compound	space group	case	theory	result
Sn4S3Te	C2/m	-	GGA-PBEsol	bulk modulus 56 GPa
alpha-cristobalite silicon dioxide	-	under biaxial strain of +2% in the (110) plane	Tersoff (force field)	E_strain 2.657 meV per atom; ⟨σ∥⟩ (tension positive) 1.413 GPa
Pb3SnS2Se2	Cmmm	-	HSE	E_form -0.52 eV per atom
barium selenite	P2_1/m	-	HSE06+BSE	exciton binding energy (lowest direct state) 1.015 eV; first bright exciton energy EX 4.284 eV; refractive index at 589 nm including excitonic effects 1.950